* Ti3Ta3C2N4 (P3m1, No. 156): LDA (VWN) electronic density of states near the Fermi level (within about 0.4 eV) 0.375 states/eV per atom
* PtAgBi2 (P-3m1, No. 164): PBEsol electronic density of states near the Fermi level (within about 0.4 eV) 0.380 states/eV per atom